Simulation summary

With PBEsol, we obtain for Mg₂AgInSe₄ [I4̄2m] (P = 1 GPa) a lowest ω_opt(Γ) (< 0 if imaginary) of 38.85 cm^-1. Calculations on K₂CuIrH₆ [P3̄m1] (+0.5% (0001) biaxial strain) with HSE06 yield a lowest ω_opt(Γ) (< 0 if imaginary) of -34.25 cm^-1. With PET-OMat-S (machine-learned potential), we obtain for Ta₃Mo₃Al₂C₄ [P3̄m1] a lowest ω_opt(Γ) (< 0 if imaginary) of 50.25 cm^-1. With r²SCAN, we obtain for GeSi3C4 [P-4m2] (-3% uniaxial strain along [001]) a lowest ω_opt(Γ) (< 0 if imaginary) of 219.6 cm^-1, an average high-frequency dielectric constant of 6.770 and an isotropically averaged refractive index n(λ → ∞) of 2.602. Calculations on Mg₂Zn₃S₂Te₃ [R3m] with PET-OMat-S (machine-learned potential) yield a lowest ω_opt(Γ) (< 0 if imaginary) of 16.73 cm^-1. Calculations on LaYTl2S4 [P2/m] (+1.6% biaxial strain in the (001) plane) with PBEsol yield a lowest ω_opt(Γ) (< 0 if imaginary) of 34.17 cm^-1, an average high-frequency dielectric constant of 7.357 and an isotropically averaged refractive index n(λ → ∞) of 2.712. Calculations on In₂GaPSb₂ [P3m1] with r²SCAN yield a lowest ω_opt(Γ) (< 0 if imaginary) of 37.43 cm^-1, an average lattice thermal conductivity at room temperature of 15.81 W/mK, a κ_L perpendicular to c at room temperature of 16.55 W/mK, a c-axis lattice thermal conductivity at room temperature of 14.33 W/mK and a directionally averaged lattice thermal conductivity at room temperature without isotope scattering of 15.97 W/mK. Calculations on Pd₂Cu₂InSn [I4mm] ((110) plane strained biaxially by +1.6%, remaining dimensions unchanged) with PET-OMAD-S (machine-learned potential) yield a lowest ω_opt(Γ) (< 0 if imaginary) of 69.29 cm^-1. Experimentally, unstrained Al2O3 (α, R-3c) has a thermal conductivity of 35 W/(m K) (ceramic, 273 K). With PBEsol, we obtain for theta-aluminium oxide (+2.4% strain applied along the [100] axis) a lowest ω_opt(Γ) (< 0 if imaginary) of 182.0 cm^-1, an average lattice thermal conductivity at room temperature of 34.90 W/mK and a directionally averaged lattice thermal conductivity at room temperature without isotope scattering of 34.96 W/mK. Calculations on Ti3WC2As2 [P3m1] with PBEsol yield a lowest ω_opt(Γ) (< 0 if imaginary) of 113.4 cm^-1. Calculations on In3AlS6 [Cm] (at 2 GPa) with HSE06+D3 yield a lowest ω_opt(Γ) (< 0 if imaginary) of -46.07 cm^-1. With PBEsol, we obtain for YSi₂NbO₈ [I4̄] a lowest ω_opt(Γ) (< 0 if imaginary) of 170.1 cm^-1, an average high-frequency dielectric constant of 4.947, an average lattice thermal conductivity at room temperature of 9.605 W/mK, a κ_L perpendicular to c at room temperature of 11.00 W/mK, a c-axis lattice thermal conductivity at room temperature of 6.812 W/mK and a directionally averaged lattice thermal conductivity at room temperature without isotope scattering of 9.616 W/mK. Calculations on Sr2AuP [R3m] with BLYP yield a lowest ω_opt(Γ) (< 0 if imaginary) of 50.29 cm^-1. With PBEsol, we obtain for La₂Ir₃Ge [R3̄m] a lowest ω_opt(Γ) (< 0 if imaginary) of 57.72 cm^-1. With PBEsol, we obtain for Sc₂S₂Te [Immm] (+4.5% (100) biaxial strain) a lowest ω_opt(Γ) (< 0 if imaginary) of 49.49 cm^-1. With r²SCAN, we obtain for RbScO2 [P4/nmm] a lowest ω_opt(Γ) (< 0 if imaginary) of 74.89 cm^-1, an average lattice thermal conductivity at room temperature of 5.620 W/mK, a κ_L perpendicular to c at room temperature of 6.785 W/mK, a c-axis lattice thermal conductivity at room temperature of 3.289 W/mK and a directionally averaged lattice thermal conductivity at room temperature without isotope scattering of 5.646 W/mK. With MACE-MPA-0 (machine-learned potential), we obtain for ordered ZnGa₀.₅Al₀.₅ [C2/m] (remark: doubtful: it relaxed to a cell whose proportions differ from the given one's by over 8%) a lowest ω_opt(Γ) (< 0 if imaginary) of 56.36 cm^-1. Calculations on Na₄H₄TeS₃ [P1] with r²SCAN yield a lowest ω_opt(Γ) (< 0 if imaginary) of 46.04 cm^-1, an average high-frequency dielectric constant of 4.408 and an isotropically averaged refractive index n(λ → ∞) of 2.099. With BEEF-vdW, we obtain for SiGe [Fmmm] (at 1 GPa) a lowest ω_opt(Γ) (< 0 if imaginary) of 113.5 cm^-1. With r²SCAN, we obtain for AgHg2AlSe2S2 [Cm] a lowest ω_opt(Γ) (< 0 if imaginary) of 20.02 cm^-1. With r²SCAN, we obtain for 4H-Ag [P63/mmc] (-1% biaxial strain in the (0001) plane) a lowest ω_opt(Γ) (< 0 if imaginary) of 47.81 cm^-1. With PBEsol, we obtain for Rb₂BaSrSb₂ [P4̄m2] a lowest ω_opt(Γ) (< 0 if imaginary) of 49.45 cm^-1. With r²SCAN, we obtain for TiTaNbAl [F4̄3m] (lattice fixed to that of TiTaMoAl) a lowest ω_opt(Γ) (< 0 if imaginary) of 154.9 cm^-1. Calculations on In2SnPb [I-4m2] (-1% uniaxial strain along [010]) with PBEsol yield a lowest ω_opt(Γ) (< 0 if imaginary) of 58.55 cm^-1. Calculations on zinc silicate-III (+4.5% [001]/[010] shear strain) with PET-OMat-S+D3(BJ) (machine-learned potential) yield a lowest ω_opt(Γ) (< 0 if imaginary) of 68.27 cm^-1. With PET-MAD-S 1.6+D3(BJ) (machine-learned potential), we obtain for MgZrTeO6 [P312] (+3% biaxial strain in the (11-20) plane) a lowest ω_opt(Γ) (< 0 if imaginary) of 70.94 cm^-1. Calculations on HfZr₂S₂Se₄ [P3m1] (-1.5% (0001) biaxial strain) with r2SCAN+D3(BJ) yield a lowest ω_opt(Γ) (< 0 if imaginary) of 20.35 cm^-1. With r²SCAN, we obtain for SrPbHgO₂ICl [Cm] a lowest ω_opt(Γ) (< 0 if imaginary) of 52.72 cm^-1. Calculations on YSc₄InN₆ [P3m1] with r²SCAN yield a lowest ω_opt(Γ) (< 0 if imaginary) of 88.06 cm^-1, an average lattice thermal conductivity at room temperature of 10.99 W/mK, a κ_L perpendicular to c at room temperature of 12.80 W/mK and a directionally averaged lattice thermal conductivity at room temperature without isotope scattering of 11.00 W/mK. With r²SCAN, we obtain for In₄Ga₂P₃As₃ [P3m1] (P = 4 GPa) a lowest ω_opt(Γ) (< 0 if imaginary) of 30.24 cm^-1. Calculations on SrLu₂Se₄ [Fd3̄m] with PBEsol yield a lowest ω_opt(Γ) (< 0 if imaginary) of 38.91 cm^-1, an average high-frequency dielectric constant of 5.874, an isotropically averaged refractive index n(λ → ∞) of 2.424 and a linear birefringence (e-ray index minus o-ray index) of 0.000. With MACE-MPA-0 (machine-learned potential), we obtain for ScZrRuCu [F4̄3m] a lowest ω_opt(Γ) (< 0 if imaginary) of 109.3 cm^-1.